With PET-OMat-S (machine-learned potential), we obtain for Nb3Co3Ge2Si [P-62m] (-3% biaxial strain in the (10-10) plane, other dimensions held) an energy relative to the unstrained cell of 37.26 meV/atom and a mean in-plane stress, positive in tension of -15.12 GPa.
Calculations on PtCu5 [C2/m] (uniaxially strained by +0.5% along [001]) with MEAM (force field) yield an energy relative to the unstrained cell of 0.115 meV/atom and a uniaxial stress, positive in tension of 0.580 GPa.
Calculations on Nb2CN [Imma] (uniaxially strained by -1% along [100]) with PET-OMat-S (machine-learned potential) yield an energy relative to the unstrained cell of 1.917 meV/atom and a uniaxial stress, positive in tension of -5.593 GPa.
Calculations on Pb2ZrSnO6 [Amm2] ((001) biaxial strain, ε = +1%) with DFT-PBEsol yield an energy relative to the unstrained cell of 1.907 meV/atom and a mean in-plane stress, positive in tension of 2.423 GPa.
With r²SCAN+D3(BJ), we obtain for wurtzite InN [P63mc] (+1.5% shear strain between [11-20] and [0001]) an energy relative to the unstrained cell of 0.548 meV/atom and a shear stress of 0.757 GPa.
With PET-OMAD-S (machine-learned potential), we obtain for niobium(IV) oxide [C2/m] ([001] axis strained by -4.5%, remaining dimensions unchanged) an energy relative to the unstrained cell of 23.78 meV/atom and a uniaxial stress, positive in tension of -13.32 GPa.
With Stillinger-Weber (force field), we obtain for Zn6S5Te [Cm] (uniaxially strained by +2% along [100]) an energy relative to the unstrained cell of 2.188 meV/atom and a uniaxial stress, positive in tension of 1.629 GPa.
With DFT-PBE, we obtain for LiBiS2 [P4/mmm] (+0.75% biaxial strain in the (001) plane) an energy relative to the unstrained cell of 0.918 meV/atom and a mean in-plane stress, positive in tension of 0.999 GPa.
With DFT-PBE, we obtain for alpha-trisilicon tetranitride (uniaxially strained by -3% along [1-100]) (remark: doubtful: it includes the strain energy of another functional's geometry) an energy relative to the unstrained cell of 13.20 meV/atom.
Calculations on ordered W0.5Mo0.5N [P-3m1] ((0001) biaxial strain, ε = -1%) with SevenNet-l3i5 (machine-learned potential) yield an energy relative to the unstrained cell of 3.836 meV/atom and a mean in-plane stress, positive in tension of -6.130 GPa.
With DFT-PBE, we obtain for BaCdBiF [P4/nmm] ([001] axis strained by +2%, remaining dimensions unchanged) an energy relative to the unstrained cell of 1.305 meV/atom and a uniaxial stress, positive in tension of 0.745 GPa.
Calculations on Zr5TiN6 [Pmmm] (-2% biaxial strain in the (001) plane) with PET-OMat-S (machine-learned potential) yield an energy relative to the unstrained cell of 13.56 meV/atom and a mean in-plane stress, positive in tension of -9.561 GPa.